Computed values

Within DFT (r2SCAN), BaO₃Ti (space group No. 99) (tetragonal perovskite structure, in tension along [001], other stresses relaxed) (remark: in r2SCAN the structure is unstable, or nearly so, even before it's strained) is found to have a true stress at 1% tensile strain of 0.75 GPa, a true stress at 2.5% tensile strain of 1.64 GPa, a true stress at 5% tensile strain of 2.68 GPa, a true stress at 7.5% tensile strain of 3.26 GPa, a true stress at 8.1% tensile strain of 3.40 GPa and a true stress at 8.8% tensile strain of 3.47 GPa.

Within DFT (PBEsol), Si (space group No. 227) (uniaxial tension along [100] superimposed on a constant hydrostatic pressure of 8 GPa, other stress components relaxed, stress and strain relative to the hydrostatic state) (remark: past the first instability in r2SCAN) is found to have a true stress at 21% tensile strain of 27.0 GPa, a true stress at 22.5% tensile strain of 26.7 GPa and a true stress at 25% tensile strain of 24.4 GPa.

Ordered Be-for-Al substitution (1 per 8 Al sites) in AlN (space group No. 186) (wurtzite, charge-neutral Al₇BeN₈ supercell, space group P3m1, uniaxial tension along [0001], other stress components relaxed) was studied in RPBE, where its true stress at 10.6% tensile strain equals 27.3 GPa and its true stress at 10.9% tensile strain equals 27.5 GPa.

Within DFT (PBEsol), Al₂O₃ (space group No. 167) (corundum-type, [101̄1] tensile loading, remaining stresses kept at zero) is found to have a true stress at 15% tensile strain of 31.2 GPa and a true stress at 17.5% tensile strain of 30.3 GPa.

Ta (space group No. 229) (uniaxial tension along [111] superimposed on a constant hydrostatic pressure of 8 GPa, other stress components relaxed, stress and strain relative to the hydrostatic state) was studied in DFT (r2SCAN) (remark: past the first instability in r2SCAN), where its true stress at 37.5% tensile strain equals 34.9 GPa and its true stress at 40% tensile strain equals 34.2 GPa.

Within DFT (r2SCAN), InP (space group No. 216) (uniaxial tension along [100] superimposed on a constant hydrostatic pressure of 4 GPa, other stress components relaxed, stress and strain relative to the hydrostatic state) is found to have a true stress at 1% tensile strain of 0.61 GPa, a true stress at 2.5% tensile strain of 1.58 GPa, a true stress at 5% tensile strain of 3.35 GPa, a true stress at 7.5% tensile strain of 5.30 GPa, a true stress at 10% tensile strain of 7.38 GPa and a true stress at 12.5% tensile strain of 9.58 GPa.

Within RPBE, AsGa (space group No. 216) (uniaxial tension along [111] superimposed on a constant hydrostatic tensile stress of 2 GPa, other stress components relaxed, stress and strain relative to the hydrostatic state) is found to have a true stress at 1% tensile strain of 0.97 GPa, a true stress at 2.5% tensile strain of 2.39 GPa, a true stress at 5% tensile strain of 4.41 GPa, a true stress at 7.5% tensile strain of 6.00 GPa, a true stress at 10% tensile strain of 7.01 GPa and a true stress at 12.5% tensile strain of 7.30 GPa.

AlNi (space group No. 221) (under uniaxial strain perpendicular to (100), in-plane lattice parameters fixed) was studied in DFT (PBEsol), where its true stress at 18% tensile strain equals 22.9 GPa.

CoSi₂ (space group No. 225) (fluorite structure, [111] tension superimposed on a constant hydrostatic tension of 2 GPa, other stress components relaxed, stress and strain relative to the hydrostatic state) was studied in DFT (r2SCAN) (remark: the structure may change to another form before the highest stress; past the first instability in r2SCAN), where its true stress at 25% tensile strain equals 33.4 GPa, its true stress at 27.5% tensile strain equals 35.1 GPa, its true stress at 30% tensile strain equals 36.5 GPa, its true stress at 32.5% tensile strain equals 37.2 GPa, its true stress at 35% tensile strain equals 37.0 GPa and its true stress at 37.5% tensile strain equals 35.4 GPa.

Within RPBE, CdTe (space group No. 216) (under [100] uniaxial tensile stress) is found to have a true stress at 1% tensile strain of 0.23 GPa, a true stress at 2.5% tensile strain of 0.58 GPa, a true stress at 5% tensile strain of 1.23 GPa, a true stress at 7.5% tensile strain of 1.91 GPa, a true stress at 10% tensile strain of 2.63 GPa and a true stress at 12.5% tensile strain of 3.39 GPa.

NTi (space group No. 225) (uniaxial tension along [100] superimposed on a constant hydrostatic pressure of 4 GPa, other stress components relaxed, stress and strain relative to the hydrostatic state) was studied in DFT (PBEsol), where its true stress at 1% tensile strain equals 6.23 GPa, its true stress at 2.5% tensile strain equals 14.1 GPa, its true stress at 5% tensile strain equals 24.3 GPa and its true stress at 7.5% tensile strain equals 31.7 GPa.

W (space group No. 229) (uniaxial tension along [100] superimposed on a constant hydrostatic pressure of 4 GPa, other stress components relaxed, stress and strain relative to the hydrostatic state) was studied in RPBE, where its true stress at 15% tensile strain equals 28.5 GPa, its true stress at 16.2% tensile strain equals 28.2 GPa and its true stress at 17.5% tensile strain equals 27.3 GPa.

Al (space group No. 225) (uniaxial tension along [100] superimposed on a constant hydrostatic tensile stress of 2 GPa, other stress components relaxed, stress and strain relative to the hydrostatic state) was studied in DFT (r2SCAN) (remark: past the first instability in r2SCAN), where its true stress at 20% tensile strain equals 11.6 GPa, its true stress at 22.5% tensile strain equals 12.4 GPa, its true stress at 25% tensile strain equals 12.9 GPa, its true stress at 27.5% tensile strain equals 13.2 GPa, its true stress at 30% tensile strain equals 13.3 GPa and its true stress at 32.5% tensile strain equals 13.2 GPa.

Si₂W (space group No. 139) (C11b-type, stress-relaxed [001] tensile test, constant hydrostatic P = 8 GPa, stress and strain referenced to the unstretched crystal at P) was studied in RPBE (remark: past the first instability in r2SCAN), where its true stress at 25% tensile strain equals 38.2 GPa.

Within DFT (r2SCAN), Ir (space group No. 225) (under [100] uniaxial tensile stress) is found to have a true stress at 1% tensile strain of 4.88 GPa, a true stress at 2.5% tensile strain of 12.0 GPa, a true stress at 5% tensile strain of 22.8 GPa, a true stress at 7.5% tensile strain of 31.9 GPa and a true stress at 10% tensile strain of 39.3 GPa.

O₂Si (space group No. 152) (α-quartz phase, tensile loading in the [21̄1̄0] direction, remaining stresses relaxed to zero) was studied in DFT (r2SCAN), where its true stress at 15% tensile strain equals 18.2 GPa, its true stress at 17.5% tensile strain equals 22.1 GPa, its true stress at 20% tensile strain equals 26.0 GPa, its true stress at 22.5% tensile strain equals 30.0 GPa, its true stress at 25% tensile strain equals 33.9 GPa and its true stress at 27.5% tensile strain equals 37.6 GPa.